## In2AlB2N5 (space group Cm)
PBEsol results
electron band mass: 0.28 m_e